First-principles data

alpha-aluminum(III) oxide (space group R-3c, no. 167), Zr at the Al position (Zr(Al)), direction-averaged, q = +1, n_def = 1e20 cm⁻³, carrier-phonon scattering not included by HSE06 (partly with r2SCAN force constants) + T-matrix and Boltzmann transport (remark: the same calculation in r2SCAN missed its lab check on dopants that give free carriers; the defect's scattering is probably a little low) → phonon heat conductivity at a temperature of 200 K 44.8 W m⁻¹ K⁻¹, phonon heat conductivity at a temperature of 400 K 20.6 W m⁻¹ K⁻¹, phonon heat conductivity at a temperature of 600 K 14.1 W m⁻¹ K⁻¹
cubic carbon (C) (space group Fd-3m, no. 227), Co interstitial (Co(i)), [defect] = 1×10²⁰ cm⁻³, q = -1, ignoring scattering from mobile carriers by PBEsol (partly with r2SCAN force constants) + T-matrix and Boltzmann transport (remark: the same calculation in r2SCAN missed its lab check on dopants that give free carriers; from a small supercell, whose images affect the defect strongly) → phonon heat conductivity at a temperature of 200 K 591 W m⁻¹ K⁻¹, phonon heat conductivity at a temperature of 400 K 337 W m⁻¹ K⁻¹, phonon heat conductivity at a temperature of 600 K 307 W m⁻¹ K⁻¹
3C-carborundum (space group F-43m, no. 216), Gd at the C position (Gd(C)), charge state +3, off-center Gd, free-carrier scattering neglected, defect concentration 1×10²⁰ cm⁻³ by HSE06 (partly with r2SCAN force constants) + T-matrix and Boltzmann transport (remark: the same calculation in r2SCAN missed its lab check on dopants that give free carriers; the defect's scattering is probably a little low; may not be converged in the phonon mesh; from a small supercell, whose images affect the defect strongly) → phonon heat conductivity at a temperature of 200 K 115 W m⁻¹ K⁻¹, phonon heat conductivity at a temperature of 400 K 90.9 W m⁻¹ K⁻¹, phonon heat conductivity at a temperature of 600 K 75.0 W m⁻¹ K⁻¹
wurtzite aluminium nitride, As at the Al position (As(Al)), direction-averaged, at a neutral defect density of 1e20 cm^-3 by PBEsol (partly with r2SCAN force constants) + T-matrix and Boltzmann transport (remark: the same calculation in r2SCAN missed its lab check) → phonon heat conductivity at a temperature of 200 K 142 W m⁻¹ K⁻¹, phonon heat conductivity at a temperature of 400 K 86.6 W m⁻¹ K⁻¹, phonon heat conductivity at a temperature of 600 K 64.4 W m⁻¹ K⁻¹
wurtzite zinc monoxide (space group P63mc, no. 186), F interstitial (F(i)), direction-averaged, q = -1, n_def = 1e20 cm⁻³, carrier-phonon scattering not included by HSE06 (partly with r2SCAN force constants) + T-matrix and Boltzmann transport (remark: the same calculation in r2SCAN missed its lab check on dopants that give free carriers; the defect's scattering is probably a little low) → phonon heat conductivity at a temperature of 200 K 65.5 W m⁻¹ K⁻¹, phonon heat conductivity at a temperature of 400 K 30.8 W m⁻¹ K⁻¹, phonon heat conductivity at a temperature of 600 K 19.5 W m⁻¹ K⁻¹
wurtzite gallium mononitride (space group P63mc, no. 186), Ge at the Ga position (Ge(Ga)), direction-averaged, q = +1, n_def = 1e20 cm⁻³, carrier-phonon scattering not included by PBEsol (partly with r2SCAN force constants) + T-matrix and Boltzmann transport (remark: the same calculation in r2SCAN missed its lab check on dopants that give free carriers; the defect's scattering is probably a little low) → phonon heat conductivity at a temperature of 200 K 334 W m⁻¹ K⁻¹, phonon heat conductivity at a temperature of 400 K 145 W m⁻¹ K⁻¹, phonon heat conductivity at a temperature of 600 K 91.6 W m⁻¹ K⁻¹
rhombohedral IGZO (ZnInGaO4) (space group R3m, no. 160), W at the Zn position (W(Zn)), ordered structure, charge state +4, phonon-carrier scattering neglected, defect concentration 1×10²⁰ cm⁻³, directionally averaged by HSE06 (partly with r2SCAN force constants) + T-matrix and Boltzmann transport (remark: the same calculation in r2SCAN missed its lab check on dopants that give free carriers; the defect's scattering is probably a little low; the real, disordered material conducts heat much less well) → phonon heat conductivity at a temperature of 200 K 23.0 W m⁻¹ K⁻¹, phonon heat conductivity at a temperature of 400 K 11.9 W m⁻¹ K⁻¹, phonon heat conductivity at a temperature of 600 K 8.27 W m⁻¹ K⁻¹
c-boron monoarsenide, P at the B position (P(B)), [defect] = 1×10²⁰ cm⁻³, q = +2, ignoring scattering from mobile carriers by r2SCAN + T-matrix and Boltzmann transport (remark: this method missed its lab check on dopants that give free carriers) → phonon heat conductivity at a temperature of 200 K 384 W m⁻¹ K⁻¹, phonon heat conductivity at a temperature of 400 K 239 W m⁻¹ K⁻¹, phonon heat conductivity at a temperature of 600 K 175 W m⁻¹ K⁻¹
cubic indium monoarsenide (space group F-43m, no. 216), Li interstitial (Li(i)), [defect] = 1×10²⁰ cm⁻³, q = +1, ignoring scattering from mobile carriers by r2SCAN + T-matrix and Boltzmann transport (remark: this method missed its lab check on dopants that give free carriers; the defect's scattering is probably a little low; the host's gap nearly or wholly closes in this functional) → phonon heat conductivity at a temperature of 200 K 30.4 W m⁻¹ K⁻¹, phonon heat conductivity at a temperature of 400 K 14.5 W m⁻¹ K⁻¹, phonon heat conductivity at a temperature of 600 K 9.04 W m⁻¹ K⁻¹
zinc-blende AlAs (space group F-43m), O on As's site, charge +1, O relaxed off the site, no free-carrier scattering, 1e20 defects/cm³ by r2SCAN + T-matrix and Boltzmann transport (remark: this method missed its lab check on dopants that give free carriers; the defect's scattering is probably a little low) → phonon heat conductivity at a temperature of 200 K 44.3 W m⁻¹ K⁻¹, phonon heat conductivity at a temperature of 400 K 26.9 W m⁻¹ K⁻¹, phonon heat conductivity at a temperature of 600 K 20.0 W m⁻¹ K⁻¹
zinc-blende GeSi, Bi at the Si position (Bi(Si)), ordered cell, defect charge +1, defect density 1e20 cm⁻³, scattering by free carriers not included by PBEsol (partly with r2SCAN force constants) + T-matrix and Boltzmann transport (remark: the same calculation in r2SCAN missed its lab check on dopants that give free carriers; from a small supercell, whose images affect the defect strongly; the real, disordered material conducts heat much less well) → phonon heat conductivity at a temperature of 200 K 49.1 W m⁻¹ K⁻¹, phonon heat conductivity at a temperature of 400 K 30.6 W m⁻¹ K⁻¹, phonon heat conductivity at a temperature of 600 K 22.9 W m⁻¹ K⁻¹
rutile tin(IV) oxide, Mo at the Sn position (Mo(Sn)), direction-averaged, q = +2, n_def = 1e20 cm⁻³, carrier-phonon scattering not included by r2SCAN + T-matrix and Boltzmann transport (remark: this method missed its lab check on dopants that give free carriers; the defect's scattering is probably a little low; the change in the bonds probably reaches beyond the atoms calculated) → phonon heat conductivity at a temperature of 200 K 49.9 W m⁻¹ K⁻¹, phonon heat conductivity at a temperature of 400 K 25.8 W m⁻¹ K⁻¹, phonon heat conductivity at a temperature of 600 K 17.5 W m⁻¹ K⁻¹